Compound & Space group & Case & Functional & Remark & Result \\
\hline
SiO$_2$/Si(001) interface & - & Si dangling bond (backed by three Si, a model of the Pb1 centre) near the interface, 0.6 Å into the Si from interface 2, total charge 0, reaction: Si-H + NH3 → Si-NH2 + H2 & DFT-HSE06 & one path at one site in one model; an end point may not be fully relaxed; the path dips below its start; not checked against measurements & energy of the reaction's starting structure, taking the isolated uncharged passivated site plus NH$_3$ in vacuum as zero 1.18 eV \\
diamond cubic silicon & Fd-3m & carbon–antimony complex (CSi–SbSi), charge 0, spin 1/2, about C3v symmetry, nucleus: Si with 4 Si at 2.36 Å, 8.08 Å from the atom with the most spin, mean of 3 alike & DFT-HSE06 & the isotropic part lacks core polarization & weakest principal silicon-29 hyperfine coupling -19.3 MHz; middle principal silicon-29 HFC value by magnitude -20.0 MHz; largest-magnitude principal component of A(²⁹Si) -23.2 MHz \\
amorphous Al$_2$O$_3$ at zero adsorbate coverage & - & ligand transfer O* + BF3 → O-BF2* + F*, which hands F to a top Al atom (originally bonded to 3 O), surface area of 1.11 nm² per cell & HSE06-D3(BJ)//r²SCAN+rVV10 & not checked against measurements; one patch of a glass that a learned potential made & energy of adsorption before the reaction step (negative if bound) -1.60 eV; reaction energy ΔE$_r$ from the isolated reactants to the product -2.33 eV \\
single Mo adatom at an Zn-substituted close-packed step of Mo(110), with every second edge atom replaced by Zn & - & - & transition-state theory on PBEsol with r²SCAN+rVV10's prefactor & the same calculation in r2SCAN+rVV10 missed its lab check on barriers; the adatom is metastable, as it's lower once it enters or rearranges the surface; the added element's arrangement is assumed & step-edge diffusion hop rate per path along the lower side of the step at 25 °C 0.37 s⁻¹; step-edge diffusion hop rate per path along the lower side of the step at 100 °C 130 s⁻¹; step-edge diffusion hop rate per path along the lower side of the step at 250 °C 110000 s⁻¹; step-edge diffusion hop rate per path along the lower side of the step at 400 °C 4.3e+06 s⁻¹ \\
fragmentation of adsorbed CHOH into CH and OH adspecies on Si-terminated NbSi$_2$(10-12) & - & - & RPBE//rev-vdW-DF2 & not checked against measurements; the surface itself rearranges & Δ$_r$E for separately adsorbed species -1.94 eV \\
surface reaction C$_2$H$_6$_ads → C$_2$H$_5$_ads + H_ads on single-crystal Pt(111) & - & - & RPBE//rev-vdW-DF2 & - & transition-state energy relative to the gas-phase reactant 1.09 eV \\
Ca-doped, O-deficient tetragonal Hf$_{0.5}$Zr$_{0.5}$O$_2$ (P42/nmc) with Ca on 3.12% of cation sites and compensating vacancies on 1.56% of O sites & - & Zr$_{16}$Hf$_{15}$CaO$_{63}$ SQS supercell, one configuration, matched to the polar phase's (001) plane at -3% biaxial strain, own lowest-energy orientation & r²SCAN+rVV10 & - & Q$_{Bader}$(Ca), mean 1.57 e; Q$_{Bader}$(Hf), mean 2.73 e; Q$_{Bader}$(Zr), mean 2.69 e; Q$_{Bader}$(O), mean -1.36 e \\
an O vacancy near the interface of amorphous SiO2 on amorphous InGaZnO4 (model 2) & - & 3.4 Å into the amorphous InGaZnO4 from interface 2 & DFT-r2SCAN & one site in one model; the glass itself may hold the carrier; includes a wider rearrangement of the stack; a lower structure may be missing; the same calculation in HSE06 missed its lab check & ε(+2/0) − E$_{VBM}$, a-InGaZnO$_4$ 1.36 eV \\